| compound | system | method | remark | result |
|---|---|---|---|---|
| gaseous CF3COF | name: trifluoroacetyl fluoride | binary-encounter-Bethe (BEB) theory on Hartree-Fock orbitals with an ωB97M-V threshold | not checked against measurements | total electron-impact ionization cross section at 200 eV 6.94 Å²; total electron-impact ionization cross section at 500 eV 4.70 Å²; total electron-impact ionization cross section at 1000 eV 3.02 Å² |
| non-crystalline In–Ga–Zn oxide with [In]:[Ga]:[Zn] = 3:2:1 | In atom (neighbours O at 2.11, 2.13, 2.17, 2.18, 2.20 and 2.61 Å; nearest metal Zn at 3.14 Å; 3.73 Å from the defect) at an O vacancy (charge +1; the missing O was bonded to 2 In and 2 Ga; nearest metals In at 2.1 Å, Ga at 2.3 Å, In at 2.3 Å, Ga at 2.4 Å and In at 3.0 Å) | DFT (r2SCAN) | not checked against measurements; a learned potential made the glass; it may ionize in a larger cell; this method's Ga and In couplings were 30 to 70% too small in two measured radicals; the isotropic part lacks core polarization; this form is never the stable one in HSE06 | isotropic ¹¹⁵In hyperfine coupling 212 MHz; principal ¹¹⁵In hyperfine value (smallest in size) 212 MHz; principal ¹¹⁵In hyperfine value (middle in size) 212 MHz; principal ¹¹⁵In hyperfine value (largest in size) 213 MHz |